Simulation summary

crystal  space group  case  method  remark  result
Ba2Hg3O14Pd7  C2/m  neutral point defect V_{O} (site 5 of 5), 26-atom cell  PW91  -  near-Fermi-level density of states (DOS, window half-width ≈ 0.4 eV) 0.245 states/eV per atom
Ca4In2N  I4_1/amd  -  GGA-PBEsol  -  near-Fermi-level density of states (DOS, window half-width ≈ 0.4 eV) 0.308 states/eV per atom
MoN4Nb2Ti  P-3m1  point defect C_{N} (next to 3 Mo and 3 Nb), 25% C  vdW-DF-cx  -  near-Fermi-level density of states (DOS, window half-width ≈ 0.4 eV) 0.454 states/eV per atom
CWZr  P3m1  point defect Hf_{Zr}, 1 in 9  GGA-PBE  -  near-Fermi-level density of states (DOS, window half-width ≈ 0.4 eV) 0.551 states/eV per atom
SbNbS4  P3m1  Ti substituting for Nb, 1 in 4  PBE+D3(BJ)  -  near-Fermi-level density of states (DOS, window half-width ≈ 0.4 eV) 0.535 states/eV per atom
PRu2  Fm-3m  point defect Ni_{Ru}, 1 in 16  LAK  -  near-Fermi-level density of states (DOS, window half-width ≈ 0.4 eV) 1.005 states/eV per atom
CN4Ta2W3  P-6m2  point defect P_{C}, 1 in 4  GGA-PBEsol  -  near-Fermi-level density of states (DOS, window half-width ≈ 0.4 eV) 0.361 states/eV per atom
B2 NiGa  Pm-3m  In substituting for Ga, 1 in 16  revTPSS  -  near-Fermi-level density of states (DOS, window half-width ≈ 0.4 eV) 0.439 states/eV per atom
C6GeSi6Sn  Cm  -  revPBE  -  near-Fermi-level density of states (DOS, window half-width ≈ 0.4 eV) 0.129 states/eV per atom
MoSSe3Ta  P3m1  neutral point defect V_{Ta}, 24-atom cell  PBE+D3(BJ)  -  near-Fermi-level density of states (DOS, window half-width ≈ 0.4 eV) 0.246 states/eV per atom
FeV3Zr2  R-3m  point defect Sc_{Zr}, 25% Sc  r²SCAN  -  near-Fermi-level density of states (DOS, window half-width ≈ 0.4 eV) 0.996 states/eV per atom
AsPTa2  Imm2  point defect Hf_{Ta} (next to 2 As and 4 P), 1 in 18  GGA-PBE  -  near-Fermi-level density of states (DOS, window half-width ≈ 0.4 eV) 0.225 states/eV per atom
Ag3Al4  I4/mmm  point defect B_{Al} (next to 4 Ag and 8 Al), 1 in 20  DFT-LDA  -  near-Fermi-level density of states (DOS, window half-width ≈ 0.4 eV) 0.333 states/eV per atom
VMoGe4  P21/m  -  GGA-PBEsol  -  near-Fermi-level density of states (DOS, window half-width ≈ 0.4 eV) 0.431 states/eV per atom
Sr3Zn6AsP2Sb3  P31m  -  revPBE  -  near-Fermi-level density of states (DOS, window half-width ≈ 0.4 eV) 0.053 states/eV per atom; formation energy referenced to the P3m1 phases of SrZn2AsSb and SrZn2PSb -0.241 meV/atom
Na2Al2SiGe  P4mm  neutral Al vacancy, 24-atom cell  GGA-PBE  -  near-Fermi-level density of states (DOS, window half-width ≈ 0.4 eV) 0.241 states/eV per atom
Ge3W2  I4/mmm  neutral point defect V_{Ge} (14-fold site), 25-atom cell  PW91  -  near-Fermi-level density of states (DOS, window half-width ≈ 0.4 eV) 0.579 states/eV per atom
CN6Ti7  R-3m  point defect Zr_{Ti} (site 4 of 4), 4.76% Zr  GGA-PBE  -  near-Fermi-level density of states (DOS, window half-width ≈ 0.4 eV) 0.388 states/eV per atom
CSi  Imm2  neutral point defect V_{C} (site 3 of 3), 30-atom cell  GGA-PBEsol  -  near-Fermi-level density of states (DOS, window half-width ≈ 0.4 eV) 0.134 states/eV per atom
In2Te3  Immm  -  GGA-PBEsol  -  near-Fermi-level density of states (DOS, window half-width ≈ 0.4 eV) 0.523 states/eV per atom
hcp Co  P63/mmc  Ag substituting for Co, under -1.2% of biaxial strain in the (0001) plane, 2.78% Ag  GGA-PBEsol  -  near-Fermi-level density of states (DOS, window half-width ≈ 0.4 eV) 0.982 states/eV per atom; spin polarization P close to the Fermi level -49.71 %; total spin magnetic moment of the cell 55.35 μB; largest local spin magnetic moment μ_spin 1.603 μB
CsSi  Cmcm  -  GGA-PBEsol  doubtful  near-Fermi-level density of states (DOS, window half-width ≈ 0.4 eV) 0.497 states/eV per atom
SeSnTi  P3m1  point defect In_{Sn}, 11.1% In  r²SCAN+rVV10  -  near-Fermi-level density of states (DOS, window half-width ≈ 0.4 eV) 0.626 states/eV per atom
Al3NiPt  Cm  under -0.5% of biaxial strain in the (11-20) plane  r²SCAN+rVV10  -  near-Fermi-level density of states (DOS, window half-width ≈ 0.4 eV) 0.218 states/eV per atom